Calculated properties

According to PBE, CFe$_3$Zr$_3$ [Fd$\bar{3}$m] has a maximum local spin moment of 2.120 μ_B.
According to PBE+D3(BJ), BiSbTe3 [Pmc21] has a conduction-band effective mass of 0.09 m0.
According to PBE+D3(BJ), ordered InSe$_{0.5}$S$_{0.5}$ [P$\bar{1}$] has a ρ of 5.741 g/cm^3, a nearest-neighbor distance averaged over all atoms of 2.600 Å, a lattice parameter a of 5.998 Å, a cell parameter along the b axis of 6.005 Å and a cell parameter along the c axis of 11.70 Å.
According to rev-vdW-DF2, fluorite-type LuH2 [Fm-3m] has an elastic constant C$_{44}$ of 81.49 GPa, a Poisson's ratio from the Hill-averaged bulk and shear moduli of 0.233, an isotropic aggregate V$_P$ of 4.398 km s⁻¹, a transverse wave speed c$_T$ in a polycrystalline solid of 2.594 km s⁻¹ and an elastic Debye temperature θ$_D$ of 393.8 K. Experiment gives it a Debye temperature of 361 K.
According to rVV10, CSi [P3m1] has an average DOS within approximately ±0.2 eV of the Fermi level of 0.166 states/eV per atom.
According to PBE, double perovskite Ba$_2$O$_6$SbSc has a cell volume per atom of 14.2 Å³ per atom.
At the LDA level, 2H-Se$_2$W (under biaxial strain of +3.6% in the (0001) plane) shows a strain energy E$_s$ of 35.38 meV atom⁻¹ and a ⟨σ$_∥$⟩ (tension positive) of 7.838 GPa.
At the PBE level, Co2CuAl2 [R-3m] (-1.2% biaxial strain in the (0001) plane) (remark: doubtful) shows a ⟨σ$_∥$⟩ (tension positive) of -3.528 GPa.
At the PBE level, HfSnS4 [P3m1] shows a calculated E$_{gap}$ of 1.04 eV.
At the PBE level, ordered YTa$_{0.5}$Nb$_{0.5}$O$_4$ [C2] shows a conduction-band effective mass of 3.55 m0.
At the PET-OMAD-S (machine-learned potential) level, Ga3As2Sb [Imm2] (on the lattice of In3As2Sb) shows a polycrystalline shear modulus in the Voigt-Reuss-Hill approximation of 25.79 GPa, an isotropic Young's modulus in the Voigt–Reuss–Hill (VRH) scheme of 52.27 GPa, a Poisson's ratio from the Hill-averaged bulk and shear moduli of 0.013, an isotropic aggregate V$_P$ of 3.447 km s⁻¹, a transverse wave speed c$_T$ in a polycrystalline solid of 2.421 km s⁻¹ and an elastic Debye temperature θ$_D$ of 251.1 K.
According to SCAN, ordered Ge$_{0.5}$Si$_{0.5}$O$_2$ [F$\bar{4}$3m] has a calculated direct gap E$_g$,dir of 4.758 eV.